When a bilayer of H-MoSeTe (Se-Mo-Te from the bottom) on H-MoSeTe (Te-Mo-Se from the bottom) in AbA AcA stacking (stacking notation starts at the bottom, capitals mark anions) is calculated with HSE06-D3(BJ) on r2SCAN+rVV10 geometries (remark: not checked against measurements; sensitive to the layer spacing, which this method didn't relax), the energy relative to AbA BaB stacking is 141.53 meV per unit cell.